First-principles data

Calculations on orthorhombic Sn4Co2Rh2SrBa (Imma) with HSE yield an energy of formation of -0.3 eV per atom.
With MACE-MPA-0 (machine-learned potential), we obtain for monoclinic Ni2VTiSi3Ge (C2/m) (remark: doubtful: it relaxed to a cell whose proportions differ from the given one's by over 8%) an energy of formation of -0.4 eV per atom.
With GGA-PBEsol, we obtain for a (100) film of Fe2CaSiP (thickness ≈ 8 Å, Sr substituted for the outermost Ca) a net moment of 0.3 μB per atom.
With HSE, we obtain for the (001) surface of AgAuTe (C2/m) (16.7 Å film) a calculated band gap of 0.0 eV.